First-principles data

crystal  case  functional  remark  log10 of the net rate per site in s⁻¹ at 150 °C, for this reaction in the absence of competing ones  log10 of the net rate per site in s⁻¹ at 250 °C, for this reaction in the absence of competing ones  log10 of the net rate per site in s⁻¹ at 350 °C, for this reaction in the absence of competing ones
amorphous HfO2 with 6.7 OH per nm²  reaction [C6H5N]H* + Hf(NMe2)4 → [C6H5N]Hf(NMe2)3* + HNMe2 (Hf(NMe2)4 = tetrakis(dimethylamido)hafnium) at a full inhibitor layer of aniline (bound by aniline + OH* → C6H6N* + H2O; 4.2 per nm²), 1.19 nm² cell, gas at 10 Pa  transition-state theory on ωB97M-V//r²SCAN+rVV10  not checked against measurements; a higher saddle may lie on the way; an unconfirmed saddle; one patch of a glass that a learned potential made; with estimated vibrations  -18.0  -15.7  -14.2